DFT results

- Ge2TeSe, 2D sheet, -1% uniaxial strain along a shortest lattice vector: PBE E_vac − E_CBM 3.47 eV